r²SCAN+DMFT at 600 K with a fixed double counting, paramagnetic, with an assumed rate for phonons predicts that the Fe-Ga compound Fe13Ga3 (Amm2) has a paramagnet's resistivity at 600 K by DMFT of 132 μΩ cm and a paramagnet's Seebeck coefficient at 600 K by DMFT of 3 μV/K.

r²SCAN+rVV10 predicts that Cl1 Co1 Se1 (C2/m) has a shear modulus of 23 GPa and a Young's modulus of 58 GPa.

r²SCAN gives ordered Hg0.5Zn0.5O (R-3m) a net magnetic moment of 0.0 μB/atom.

r²SCAN gives the La-Rh-Cu compound La2RhCu (P2_1/m) a shear modulus of 12 GPa and a Young's modulus of 33 GPa.

r²SCAN predicts that the (171) face of Zr2CuSi4 (zirconium copper silicide) (Cmcm) has a surface energy of 1.8 J/m2.

r²SCAN gives Y2Rh2Ge (yttrium rhodium germanide) (C2/c) a formation energy of -0.9 eV/atom.

GGA-PBEsol gives HoCo2Ge2 (holmium cobalt germanide) (I4/mmm) a volume of 15 Å³/atom.

r²SCAN+rVV10 predicts that Rb2Tl2Br5 (rubidium thallium bromide) (Ima2) has a volume of 41 Å³/atom.